Calculated properties

compound & symmetry & system & method & computed band gap [eV] \\
\hline
CdBr₃ & C2 & - & HSE06 hybrid DFT & 3.42 \\
Ti₂Pd₄Ni₂B & I4/mmm & - & DFT (PBEsol) & 0.00 \\
RbSc₅Te₄Se₄ & Cm & - & DFT (PBEsol) & 0.30 \\
Mg₂YIn₃ & Cmmm & - & SG4 & 0.00 \\
CdHgZn₂Te₄ & Pm & - & evGW@r2SCAN & 1.64 \\
Cu₄InGaAl₂S₈ & Amm2 & - & HSE06 hybrid DFT & 1.98 \\
SnMg₂F₆ & P6̄2m & uniaxially strained by +1% along [0001], zero transverse strain & DFT (PBEsol) & 3.94 \\
W₂S₃Se & P3m1 & - & HSE06+D3(BJ) & 1.36 \\
MnPtCoGe & F4̄3m & - & DFT (PBEsol) & 0.00 \\
Co₃PtSe₄S₄ & C2/m & - & r2SCAN+rVV10 & 0.00 \\
Ti₄WCo & Cmmm & - & HISS+SOC & 0.00 \\
atokite (Pd₃Sn) & - & -3% biaxial strain parallel to (001) & HSE06 hybrid DFT & 0.00 \\